First-principles data

With r²SCAN, we obtain for Sr2PdRhO6 in C2/m a largest spin moment within a sphere of 0.61 μB.